First-principles data

- reaction Ru(Cp)* + O* → Ru* + cyclo[CH(O)CHCHCHCH]* on Ru(10-15): harmonic transition-state theory on RPBE//rev-vdW-DF2 (remark: an adsorbate's ring lies on the surface, and has nearly left its metal; the saddle is only one stage's, and another may be higher; the barrier may be far too high, as the path may not begin at the reactant's lowest pose; DFT didn't follow the whole path) log10(kf/s⁻¹) at 200 °C, per site at unit coverages -12.9, log10(kf/s⁻¹) at 300 °C, per site at unit coverages -8.4, log10(kf/s⁻¹) at 400 °C, per site at unit coverages -5.2
- Ni(iPr-amd)2* → Ni(CH3CH(CH2)NC(CH3)NCH(CH3)CH3)(iPr-amd)* + H* on Al/Ni-terminated NiAl(110) in the presence of 4.9 preadsorbed C2H5 per nm², 1.64 nm² cell, iPr-amd: N,N'-diisopropylacetamidinate: harmonic transition-state theory on rev-vdW-DF2 (remark: this method missed its lab check on clean surfaces' barriers; the barrier may be too high, as the path starts above the reactants' lowest state; may be too fast, as any rise to the separated fragments isn't counted) lg(k_fwd/s⁻¹) at 200 °C -10.2, lg(k_fwd/s⁻¹) at 300 °C -6.4, lg(k_fwd/s⁻¹) at 400 °C -3.7, base-10 logarithm of the reaction probability per incident gas molecule at 300 °C, if not blocked by the layer -17.9
- reaction AlH(CH3)2* → AlH(CH3)* + CH3* on Al-terminated RuAl(100) precovered with 3.1 (Cp) per nm², simulation cell of 1.61 nm² in the surface plane: harmonic transition-state theory on r²SCAN+rVV10//rev-vdW-DF2 (remark: the same calculation in rev-vdW-DF2 missed its lab check on clean surfaces' barriers; an adsorbed state may be short-lived; no saddle, and the path may rise further) lg(k_fwd/s⁻¹) at 200 °C 5.9, lg(k_fwd/s⁻¹) at 300 °C 6.8, lg(k_fwd/s⁻¹) at 400 °C 7.5
- reaction Al(N(CH3)2)3I* → Al(N(CH3)2)2I* + N(CH3)2* on Al/Cu-terminated θ-CuAl2(101): harmonic transition-state theory on rev-vdW-DF2 (remark: this method missed its lab check on barriers) lg(k_fwd/s⁻¹) at 200 °C 11.6, lg(k_fwd/s⁻¹) at 300 °C 11.8, lg(k_fwd/s⁻¹) at 400 °C 12.0, log10 of the reverse rate coefficient in s⁻¹ per surface site at 300 °C, for unit coverages of the reacting species 5.6
- step Ti(CH3)2* → Ti(CH3)* + CH3* on the (131) surface of C54-TiSi2 (a < b < c) with Si/Ti termination: harmonic transition-state theory on optB88-vdW//rev-vdW-DF2 (remark: the same calculation in rev-vdW-DF2 missed its lab check on barriers; the surface itself rearranges; no saddle was found on the path) lg(k_fwd/s⁻¹) at 200 °C 2.5, lg(k_fwd/s⁻¹) at 300 °C 4.7, lg(k_fwd/s⁻¹) at 400 °C 6.0, log10 of the reverse rate coefficient in s⁻¹ per surface site at 300 °C, for unit coverages of the reacting species 13.0
- surface reaction Mo(NH3)P(PF3)4(ads) → Mo(NH3)(PF3)4(ads) + P(ads) on the Mo/N-terminated (001) plane of β-Mo2N: harmonic transition-state theory on RPBE//rev-vdW-DF2 lg(k_fwd/s⁻¹) at 200 °C 3.2, lg(k_fwd/s⁻¹) at 300 °C 4.9, lg(k_fwd/s⁻¹) at 400 °C 6.0, log10 of the reverse rate coefficient in s⁻¹ per surface site at 300 °C, for unit coverages of the reacting species 6.4
- reaction Ni(CH2CHCH2)(Cp)* + H* → Ni(CH2CHCH2)* + CpH* on Si-terminated NiSi2(111) precovered with 5.2 H per nm², simulation cell of 1.15 nm² in the surface plane: harmonic transition-state theory on r²SCAN+rVV10//rev-vdW-DF2 (remark: the same calculation in rev-vdW-DF2 missed its lab check on clean surfaces' barriers; the barrier may be too high, as the path starts above the reactants' lowest state; the barrier may be too low, as DFT didn't follow the whole path; a lower path may have been missed; DFT didn't follow the whole path; may be too fast, as any rise to the separated fragments isn't counted) log10(kf/s⁻¹) at 200 °C, per site at unit coverages -0.7, log10(kf/s⁻¹) at 300 °C, per site at unit coverages 1.8, log10(kf/s⁻¹) at 400 °C, per site at unit coverages 3.6
- the reaction CH3CH2I* → CH3CHI* + H* on W(110): harmonic transition-state theory on r²SCAN+rVV10//rev-vdW-DF2 (remark: the same calculation in rev-vdW-DF2 missed its lab check on barriers; the path may rise further; only an estimate, as no saddle converged; a reactant or product has no intact minimum; further bonds break past the saddle) lg(k_fwd/s⁻¹) at 200 °C 10.9, lg(k_fwd/s⁻¹) at 300 °C 11.0, lg(k_fwd/s⁻¹) at 400 °C 11.2, log10 of the reactive sticking probability at 300 °C 0.0
- reaction Al(CH3CH(CH2)CH3)2(Cp)* → Al(CH3CH(CH2)CH3)2* + (Cp)* on Al/Cu-terminated η2-CuAl(001) (axes b < c < a): harmonic transition-state theory on rev-vdW-DF2 (remark: this method missed its lab check on barriers; an adsorbate's ring lies on the surface, and has nearly left its metal) lg(k_fwd/s⁻¹) at 200 °C 10.7, lg(k_fwd/s⁻¹) at 300 °C 11.4, lg(k_fwd/s⁻¹) at 400 °C 11.8
- the reaction CH3CH2CH2CH3* → CH3CH2CH2CH2* + H* on Rh(100): harmonic transition-state theory on RPBE//rev-vdW-DF2 (remark: the reactant is unbound in this method, so this means little) lg(k_fwd/s⁻¹) at 200 °C 6.0, lg(k_fwd/s⁻¹) at 300 °C 7.1, lg(k_fwd/s⁻¹) at 400 °C 7.8
- the reaction Ti(cyclo[CCHCHCHCH])(N(CH3)2)3* → Ti(N(CH3)2)3* + cyclo[CCHCHCHCH]* on Si-terminated TiSi(210) (axes b < c < a): harmonic transition-state theory on r²SCAN+rVV10//rev-vdW-DF2 (remark: the same calculation in rev-vdW-DF2 missed its lab check on barriers; an adsorbate's ring lies on the surface, and has nearly left its metal) lg(k_fwd/s⁻¹) at 200 °C 1.5, lg(k_fwd/s⁻¹) at 300 °C 3.3, lg(k_fwd/s⁻¹) at 400 °C 4.6
- reaction Sc(Me-amd)Cp2* → Sc(cyclo[CCHCHCHCH])(Me-amd)(Cp)* + H* on Sc/Si-terminated ScSi(010) (axes c < a < b), Me-amd: N,N'-dimethylacetamidinate: harmonic transition-state theory on optB88-vdW//rev-vdW-DF2 (remark: the same calculation in rev-vdW-DF2 missed its lab check on barriers; an adsorbate's ring lies on the surface, and has nearly left its metal) lg(k_fwd/s⁻¹) at 200 °C 4.9, lg(k_fwd/s⁻¹) at 300 °C 6.4, lg(k_fwd/s⁻¹) at 400 °C 7.5, log10 of the reverse rate coefficient in s⁻¹ per surface site at 300 °C, for unit coverages of the reacting species 2.4
- surface reaction Mo((CH3)3CN)2(N(CH3)2)2* -> Mo((CH3)3CN)(N(CH3)2)2* + (CH3)3CN* on CO/Mo(110) at 9.1 CO per nm², simulation cell of 1.75 nm² in the surface plane: harmonic transition-state theory on rev-vdW-DF2 (remark: this method missed its lab check on clean surfaces' barriers; the barrier may be far too high, as the path may not begin at the reactant's lowest pose; the layer rearranges into a higher form than its reference, and a lower one may exist; only an estimate, as no saddle converged; may be too fast, as any rise to the separated fragments isn't counted) lg(k_fwd/s⁻¹) at 200 °C -25.5, lg(k_fwd/s⁻¹) at 300 °C -19.4, lg(k_fwd/s⁻¹) at 400 °C -15.2, base-10 logarithm of the reaction probability per incident gas molecule at 300 °C, if not blocked by the layer -31.0
- Al(C2H5)3* dissociation to Al(C2H5)2* and C2H5* on Al-precovered, Al-terminated Al3Ta(110) (17.2 added atoms/nm²), simulation cell of 1.4 nm² in the surface plane: harmonic transition-state theory on RPBE//rev-vdW-DF2 (remark: the surface itself rearranges; may be too fast, as any rise to the separated fragments isn't counted; the reactant is unbound in this method, so this means little) lg(k_fwd/s⁻¹) at 200 °C 10.0, lg(k_fwd/s⁻¹) at 300 °C 10.4, lg(k_fwd/s⁻¹) at 400 °C 10.7
- adsorbed WBr5 reacting with adsorbed Si to give adsorbed WBr4 plus adsorbed SiBr on the Si-terminated (112) surface of tetragonal WSi2 precovered with 14.5 Si per nm², simulation cell of 1.24 nm² in the surface plane: harmonic transition-state theory on rev-vdW-DF2 (remark: this method missed its lab check on clean surfaces' barriers; it may split as it lands; the surface itself rearranges; the search may have missed a lower arrangement of the layer; only an estimate, as no saddle converged; may be too fast, as any rise to the separated fragments isn't counted) log10(kf/s⁻¹) at 200 °C, per site at unit coverages -3.3, log10(kf/s⁻¹) at 300 °C, per site at unit coverages -0.5, log10(kf/s⁻¹) at 400 °C, per site at unit coverages 1.5
- reaction Ni(dmap)* + H* → Ni* + Hdmap* on Al-terminated Ni2Al3(10-11), Hdmap: 1-dimethylamino-2-propanol, dmap: 1-dimethylamino-2-propoxide: harmonic transition-state theory on r²SCAN+rVV10//rev-vdW-DF2 (remark: the same calculation in rev-vdW-DF2 missed its lab check on barriers; the saddle is only one stage's, and another may be higher; DFT didn't follow the whole path) log10(kf/s⁻¹) at 200 °C, per site at unit coverages -10.7, log10(kf/s⁻¹) at 300 °C, per site at unit coverages -6.5, log10(kf/s⁻¹) at 400 °C, per site at unit coverages -3.5, log10 of the reverse rate coefficient in s⁻¹ per surface site at 300 °C, for unit coverages of the reacting species 13.1